DFT results

AlEt3 adsorbed on amorphous SiO2 with 4.1 OH per nm², coverage 0.69 × 10¹⁴ cm⁻², molecular state | r²SCAN+rVV10 (remark: one small patch, and a learned potential made the glass; the surface is metastable, as it has a lower form; at best metastable, as a reacted form is lower in r2SCAN+rVV10) | shortest Al(adsorbate)-O(surface) bond length 2.00 Å | largest Al-C bond length change upon adsorption 0.031 Å
polar orthorhombic (Pca21) ZrO2 with Ti on 25% of the cation sites, stress-free, one quasi-random Zr24Ti8O64 cell, single domain, axis 1 the long one and 3 along the polarization as counted from fluorite | DFT (LDA) (remark: not checked against measurements; functionals disagree widely) | effective thin-film piezoelectric constant d33,f, clamped in plane, along c -6.12 pm/V
N2OSi2 in Cmc21, Fe substituting for Si, charge -2, spin 2, about C1 symmetry, nucleus: Si with 1 O at 1.56 Å and 3 N at 1.74 to 1.75 Å, 3.13 Å from the atom with the most spin | r²SCAN on HSE06 geometries (remark: the isotropic part lacks core polarization) | ²⁹Si a_iso -6.29 MHz | anisotropic ²⁹Si hyperfine constant b (A∥ = a + 2b) -0.60 MHz
B segregant at the N-terminated Ru(0001)/TiN(111) coincidence interface, solute on an Ru site 1.6 Å from the interface, one per 1.01 nm², 16:13 cell match, 13.9° rotation, TiN strain 0.3% and 0.3% | DFT (r2SCAN) (remark: not checked against measurements; an idealized interface, with no sites tried inside the TiN; the solute relaxes over 1 Å off that site) | solute binding energy relative to an interstitial site in bulk Ru, negative if bound -0.48 eV
a-HfO2 with a surface OH coverage of 6.7 per nm², reaction [C4H10N]* + HfCp(NMe2)3 → NMe2* + [C4H10N]Hf(C5H5)(NMe2)2 (HfCp(NMe2)3 = (cyclopentadienyl)tris(dimethylamido)hafnium) at a full inhibitor layer of butylamine (bound by BuNH2 + OH* → C4H10N* + H2O; 4.2 per nm²), less one molecule per cell,, cell footprint 1.19 nm² | ωB97M-V//r²SCAN+rVV10 (remark: not checked against measurements; one patch of a glass that a learned potential made) | overall reaction energy, separated reactants to separated products 0.33 eV
the reaction Al(CH3CH(CH2)CH3)2(Me-amd)* → Al(CH3CH(CH2)CH3)2* + Me-amd* on Al/Sc-terminated Al3Sc(111), Me-amd: N,N'-dimethylacetamidinate | r²SCAN+rVV10//rev-vdW-DF2 (remark: the same calculation in rev-vdW-DF2 missed its lab check) | reaction barrier measured from the adsorbed reactant 0.23 eV | transition-state energy referenced to the vapor-phase reactant -1.38 eV
interstitial H in amorphous Ga-Zn oxide (Ga:Zn = 2:1), 168-atom sample no. 1 | DD-PBE0 + transition-state theory with r²SCAN prefactors (remark: a learned potential made the glass; the activation energy is too high, to judge by measurements) | log10 of the defect diffusion coefficient in cm²/s at 100 °C, with the Fermi level at the CBM and trapping at charge -1 -31.0 | log10 of the defect diffusion coefficient in cm²/s at 200 °C, with the Fermi level at the CBM and trapping at charge -1 -24.5 | log10 of the defect diffusion coefficient in cm²/s at 300 °C, with the Fermi level at the CBM and trapping at charge -1 -20.2 | log10 of the defect diffusion coefficient in cm²/s at 400 °C, with the Fermi level at the CBM and trapping at charge -1 -17.2
monoclinic ZrO2 (P21/c) containing Nb substituents at 12.5% of cation sites, with charge neutrality kept by cation vacancies at 3.12% of cation sites, fully relaxed, single Zr27Nb4O64 SQS | r²SCAN+rVV10 | ECN of Nb 5.6 | average bond length lav of Nb 2.003 Å | ECN of Zr 6.7 | average bond length lav of Zr 2.138 Å | ECN of O 3.3 | average bond length lav of O 2.119 Å
amorphous oxide with a metal composition of In:Ga:Zn = 5:1:3, O atom (bonded to 3 In and 1 Zn; 2.62 Å from the defect) at an O vacancy holding one H (charge -1; as H on metal; the missing O was bonded to 3 In and 1 Zn; nearest metals In at 1.7 Å, Zn at 2.1 Å, In at 2.5 Å, In at 2.6 Å and In at 3.4 Å) | HSE06 on r²SCAN geometries (remark: such values missed their lab check; a learned potential made the glass; it may ionize in a larger cell; metals trap two of the electrons, and in HSE06 such forms are almost never as stable as charge +1) | NQCC C_Q for ¹⁷O 2.19 MHz
SiH3 adsorbed on Co/Si-terminated CoSi(100) precovered with 8.5 Cl per nm², 1.17 nm² cell | RPBE//rev-vdW-DF2 (remark: the same calculation in rev-vdW-DF2 missed its lab check on clean surfaces; the surface itself rearranges) | formation energy relative to SiH4(g) and H2(g) 1.03 eV | change in adsorbate binding energy from the clean surface (positive = weakened, negative = strengthened) 1.68 eV
H interstitial in amorphous In-Ga-O (In:Ga = 1:1) | hybrid DFT (HSE06) (remark: a learned potential made the glass; not checked against measurements) | site-to-site standard deviation of the minimum single-hop proton migration barrier to another O, q = +1 0.29 eV
pristine Ru(0001), reaction Ti(NMe2)4 → C8H23N4Ti* + H* (by C-H scission; Ti(NMe2)4 = tetrakis(dimethylamido)titanium) at a full inhibitor layer of bis(dimethylamino)dimethylsilane (bound by SiMe2(NMe2)2 → SiC6H17N2* + ½ H2; 1.9 per nm²), less one molecule per cell,, supercell area 1.57 nm², p_gas = 10 Pa | transition-state theory on rev-vdW-DF2//r²SCAN+rVV10 (remark: not checked against measurements; with estimated vibrations) | Arrhenius activation energy for reaction from the adsorbed state (250 °C) 0.41 eV | log10 of the surface reaction rate constant relative to the adsorbed state, k in s⁻¹, T = 250 °C 4.2 | log kb (base 10, backward reaction, s⁻¹) at 250 °C 4.9 | log10 of the reactive sticking coefficient at 250 °C -6.1
the reaction SiI2CH3* → CH3* + SiI2* on Si-terminated Mo3Si(110) | optB88-vdW//rev-vdW-DF2 (remark: the same calculation in rev-vdW-DF2 missed its lab check) | reaction barrier measured from the adsorbed reactant 1.52 eV
wurtzite BeO, Ta substituting for Be | DD-RSH-CAM | q_max (stable charge states) 3 e
amorphous InGaZnO4 of low density (5.53 g/cm³), O atom (bonded to 3 Ga and 1 Zn; 3.28 Å from the defect) at interstitial H (charge -1; as a hydroxyl; nearest metals In at 2.5 Å, In at 2.7 Å, Ga at 2.9 Å, In at 3.0 Å and Ga at 3.0 Å) | HSE06 on r²SCAN geometries (remark: such values missed their lab check; a learned potential made the glass; it may ionize in a larger cell; metals trap two of the electrons, and in HSE06 such forms are almost never as stable as charge +1) | NQCC C_Q for ¹⁷O 4.20 MHz
Ge in Fd-3m, Cu in an interstitial site at the coherent twin boundary with (111) twin plane, defect charge of +1 | PBEsol on rescaled r²SCAN geometries (VASP) (remark: not checked against measurements) | defect–fault interaction energy at the energetically preferred fault site, negative if attractive -0.069 eV
NH2NH* dissociation to NH2N* + H* on the TiN(100) surface exposing both N and Ti | harmonic transition-state theory on optB88-vdW//rev-vdW-DF2 (remark: the same calculation in rev-vdW-DF2 missed its lab check on barriers) | log10 of the forward rate constant in s⁻¹ at 200 °C -3.0 | log10 of the forward rate constant in s⁻¹ at 300 °C -0.3 | log10 of the forward rate constant in s⁻¹ at 400 °C 1.5 | log10 kb (s⁻¹ per site, unit coverages) at 300 °C 7.9
*IrCl(CO)3 + *AlH3 → *Ir(CO)3 + *AlH3Cl on the mixed Al/Ir-terminated IrAl(110) surface | RPBE//rev-vdW-DF2 (remark: a bond is so stretched that an adsorbate may be little more than its pieces; the path may rise further; the barrier may be far too high, as the path may not begin at the reactant's lowest pose; only an estimate, as no saddle converged) | barrier height from the separately adsorbed reactants 0.95 eV
wurtzite OZn in P63mc, N substituting for O, charge state -1, free-carrier scattering neglected, defect concentration 1 × 10²⁰ cm⁻³ | r²SCAN + T-matrix and Boltzmann transport (remark: this method missed its lab check on dopants that give free carriers; the defect's scattering is probably a little low; the longest shear waves are probably too slow) | mean phonon scattering rate at 0.5 THz due solely to defect-induced IFC changes 0.0044 ns⁻¹ | mean phonon scattering rate at 1 THz due solely to defect-induced IFC changes 0.072 ns⁻¹
pristine Cu(111), inhibitor layer of pyrrole (bound by pyrrole → C4H4N* + ½ H2), cell footprint 1.48 nm² | RPBE//r²SCAN+rVV10 (remark: r2SCAN+rVV10 missed its lab check on layers' densities and losses; the full layer is unfavourable at 200 °C and 100 Pa) | differential adsorption reaction energy per molecule, 3.4 → 4 molecules/nm² (negative = exothermic) 1.39 eV | differential adsorption reaction energy per molecule, 4 → 4.7 molecules/nm² (negative = exothermic) 1.94 eV
zinc-blende GeSi in F-43m, H on Ge's site | DFT (r2SCAN) | unpaired-spin count for q = +1 0.0 | unpaired-spin count for q = 0 1 | unpaired-spin count for q = -1 0.0 | unpaired-spin count for q = -2 1 | H local moment for q = 0 (PAW sphere) 0.00 Bohr magnetons | H local moment for q = -2 (PAW sphere) 0.00 Bohr magnetons
Ti(0001) with 5.1×10¹⁴ cm⁻² Cl adsorbed on the terrace, etch step *TiCl2 + *Cl → TiCl3(g) (the Ti is an adatom, and takes Cl from the terrace), simulation cell with a 1.19 nm² cross-section parallel to the surface | RPBE//r²SCAN+rVV10 (remark: not checked against measurements; its electronic state is in doubt; r2SCAN+rVV10's magnetism here may be an artefact; the open-shell product is less sure; the product is barely a minimum) | energy to desorb the gaseous product 2.84 eV
cubic SiC (3C, F-43m) with 3.12% of the carbon atoms replaced by bismuth (1.5×10²¹ cm⁻³), periodic charge-neutral doping, pristine r2SCAN lattice constants, SOC not included | TASK on r²SCAN geometries (remark: the same calculation in HSE06 missed its lab check) | m*_opt (undoped host, rigid bands, same electron concentration) 0.348 mₑ | unscreened ħω_p (undoped host, rigid bands, same electron concentration) 2.45 eV
pristine W(110), bis(cyclopentadienyl)dimethylhafnium adsorbed on a full inhibitor layer of acetic acid (bound by AcOH → C2H3O2* + ½ H2; 7.4 per nm²), cell footprint 1.48 nm² | r²SCAN+rVV10 (remark: not checked against measurements) | molecular ΔE_ads (negative for binding) -0.50 eV
O-covered Ir(111) (0.25 ML, fcc sites, 2×2), surface Ir atom (bonded to 9 Ir, and to O of the adsorbate; 1.2 Å below the adsorbate-free surface's top heavy atom; one of 2 alike) beside reacted O3 (split into O2 (on Ir) and O (on Ir)), coverage 0.98 × 10¹⁴ cm⁻² | r²SCAN on r²SCAN+rVV10 geometries (remark: other products may be lower) | ground-state Bader charge of Ir 0.21 e | net Bader charge of the core-ionized iridium atom, core-hole charge included 0.04 e | range of initial-state Ir 4f7/2 core-level shifts among like atoms (max − min) 0.11 eV
F at the Σ3 (110) twist grain boundary in bcc Mo, most stable interstitial site, one solute atom per 0.84 nm² | DFT (r2SCAN) (remark: this method missed its lab check) | segregation energy relative to a substitutional site in bulk Mo (negative = favorable segregation) -0.83 eV
hcp Pb in P63/mmc | LAK (remark: not checked against measurements; the lattice has imaginary phonons at 295 K in one or more functionals) | ballistic conductance per unit area across the (0001) plane 0.890 ×10¹⁵ S/m² | ballistic conductance per unit area across the (10-10) plane 0.823 ×10¹⁵ S/m² | ballistic conductance per unit area across the (11-20) plane 0.797 ×10¹⁵ S/m² | ballistic conductance per unit area across the (10-11) plane 0.874 ×10¹⁵ S/m² | average Sharvin conductance per unit area over all plane orientations 0.866 ×10¹⁵ S/m²
clean Si(100)-p(2×2) with buckled dimers, surface Si atom (bonded to 3 Si, and to C of the adsorbate; 0.5 Å below the adsorbate-free surface's top heavy atom) beside intact adsorbed W(CO)6, coverage 0.85 × 10¹⁴ cm⁻² | PBEsol ΔSCF on r²SCAN+rVV10 geometries (remark: its lab check passed, but had no case like this; at best metastable, as a reacted form is lower) | silicon 2p3/2 ionisation energy referred to the adsorbate-free surface's vacuum level after calibration against a single measured line 104.35 eV | Si 2p3/2 core-level shift with respect to the substrate line 0.01 eV
β-N4Si3 in P63/m, O-B pair (O_N–B_Si), charge -1, spin 1/2, on the N site with 3 Si at a mean 1.74 Å, about C1 symmetry, nucleus: N with 1 B at 1.54 Å and 2 Si at 1.70 to 1.71 Å, 1.54 Å from the atom with the most spin | r²SCAN on HSE06 geometries (remark: this charge is never the stable one) | ¹⁴N quadrupole coupling constant e²qQ/h -2.33 MHz | Voronoi atomic spin population ρ 0.041 electrons
GaN (wurtzite), Be content 8.33% and Ge content 8.33% of cation sites, fully relaxed, single Ga40Be4Ge4N48 SQS | DFT (r2SCAN) (remark: not checked against measurements) | basal-plane static dielectric constant at fixed strain 9.81 | κ33 (static, fixed strain) 11.02
organosilicate glass (SiCOH) with one methyl group to each Si (modelled as Si22C22O33H66), reaction Si-O + H2 → Si-H + H-O of one molecule with one Si-O bond, at one 1.64 Å bond picked as typical, with the attacked Si bonded to 2 O and 2 C, and the leaving O to 2 Si at an angle of 149° to the bond | PBE0-D3(BJ) on r²SCAN+rVV10 geometries (remark: the same calculation in r2SCAN+rVV10 missed its lab check on reaction energies; the glass is a bond-switching model) | reaction energy ΔE referenced to the isolated molecule and the bare glass, negative if favorable 1.06 eV
gaseous H2NCH2CH2NH2⁺, doublet, cation of: ethylenediamine | ωB97X-D3(BJ) | ZPVE 2.992 eV